DFT results

DFT (PBEsol) run on chalcopyrite CuBSe2 (#122), point defect Pd_{Cu}, dopant: Pd, 25% (remark: doubtful) finished: total spin moment per cell = 0.261 μB, largest atomic spin magnetic moment = 0.087 μB
HSE06 hybrid DFT run on tetragonal Au4Zn3In (#123), point defect V_{Zn}× (site 1 of 3), calculated in a cell of 32 atoms (remark: doubtful) finished: N(E) within ~0.4 eV of E_F = 0.234 states/eV per atom
optB88-vdW run on Ca2Pd3, (110) slab, approximately 9 Å thick, with La on the outermost Ca sites finished: N(E) within ~0.2 eV of E_F = 0.412 states/eV per atom
r2SCAN meta-GGA run on Cr3Si (Pm-3n), Y substituting for Cr, 1 in 24 finished: unit-cell parameter a = 4.537 Å, average bond length at the dopant site (14 nearest neighbors) = 2.721 Å, relative change in mean atomic volume = 3.853 %
DFT (PBEsol) run on rhombohedral Mg2BiN(11-20) surface (#166), t_film = 9.9 Å finished: surface formation energy = 1.2 J m-2
HSE03 run on cubic HfFeIrGa(110) surface (#216), t_film = 6.5 Å (remark: doubtful: this k-mesh is coarse for a metal) finished: work function = 4.4 eV
r2SCAN meta-GGA run on orthorhombic PtPd4AgAu3 (#44) finished: cell volume per atom = 16 Å³ per atom
r2SCAN meta-GGA run on tetragonal titanium disulphide (#141) finished: unit-cell parameter a = 6.947 Å, c-axis length = 9.782 Å
r2SCAN meta-GGA run on PdNi2B (Cmcm), (001) surface, 13.3 Å film finished: N(E) within ~0.2 eV of E_F = 0.594 states/eV per atom
rev-vdW-DF2 run on tetragonal SrPd2GaSi (#129), point defect Sb_{Si}, substitution level 1/8 (remark: doubtful: it includes the strain energy of another functional's geometry) finished: substitution energy = 0.2 eV
DFT (PBEsol) run on cubic CuVO3 (#204) finished: E_form = -1.7 eV per atom
HSE06 hybrid DFT run on PbSbO2I (Cmcm) finished: unit-cell parameter a = 5.787 Å, lattice constant b = 13.83 Å, c-axis length = 5.542 Å, mass density = 7.307 g/cc, nearest-neighbor distance averaged over all atoms = 2.456 Å, average distance between I and its 20 nearest neighbours = 3.858 Å